Calculated properties

When an O atom (neighbours Ga at 1.86 Å (which has 4 O), Zn at 1.98 Å (5 O), Ga at 2.09 Å (6 O), In at 2.39 Å (3 O); 3.49 Å from the defect) at an O vacancy (charge 0; the missing O was bonded to 1 In, 1 Ga and 2 Zn; nearest metals In at 1.5 Å, Ga at 1.8 Å, Zn at 2.2 Å, Zn at 2.7 Å and Ga at 3.5 Å) in amorphous InGaZnO₄ cooled from the melt at 3 K/ps is calculated with LAK on r2SCAN geometries (remark: such values missed their lab check; a learned potential made the glass; includes a lasting rearrangement of the glass), the quadrupole coupling C_Q of ¹⁷O is 2.89 MHz and the field-gradient asymmetry η is 0.76.